## orthorhombic Co4 Ir5 (0 0 1) surface (space group Immm, No. 71), outermost layer half a plane of Ir, subsurface Co₂Ir
r2SCAN meta-GGA results
average surface stress (fxx + fyy)/2 (positive in tension): 1.8 N/m

## orthorhombic Cr1 S3 Y1 (1 2 1) surface (space group Pnma, No. 62), outermost layer 3 S, subsurface S, from the bulk band edges
r2SCAN meta-GGA results
electron affinity: 5.4 eV

## orthorhombic Ca1 Si1 Sr1 (space group Pnma, No. 62)
r2SCAN with HSE06 band edges results
p-type limit of EF − EV: -0.26 eV
n-type pinning energy below the conduction band minimum: -0.76 eV

## BaGe2O5 (space group Cmce), interstitial O
DD-RSH-CAM results
remark: further charges may be stable
transition level ε(0/-2) measured from the VBM: 3.43 eV
transition level ε(0/-2) measured down from the CBM: 2.08 eV